compound & space group & theory & result \\
\hline
ZnPd6As2 & C2/m, No. 12 & r²SCAN & enthalpy of formation -0.31 eV atom⁻¹ \\
wadeite-type HfK2Si3O9 & - & r²SCAN & absolute value of the nuclear quadrupole coupling constant of hafnium 271 MHz; highest-frequency Hf NQR line 58.1 MHz; EFG Vzz (Si) 3.20 ×10²¹ V/m²; asymmetry parameter η of the Si EFG tensor 0.96 \\
Ag2TeI8 & C2/m, No. 12 & r2SCAN+rVV10 & number of electrons in occupied 4d states per Ag atom 9.9; mean energy of the filled silver 4d states measured from the valence band edge -3.16 eV; number of electrons in occupied 5s states per Te atom 2.0; mean energy of the filled tellurium 5s states measured from the valence band edge -11.75 eV; number of electrons in occupied 5p states per Te atom 3.2; number of electrons in occupied 5p states per I atom 5.2 \\
Tl5SbSe4 & C2/m, No. 12 & r2SCAN+rVV10 & EFG Vzz (Sb) -1.23 ×10²¹ V/m²; asymmetry parameter η of the Sb EFG tensor 0.50; absolute value of the nuclear quadrupole coupling constant of antimony 16.2 MHz; highest-frequency Sb NQR line 4.64 MHz \\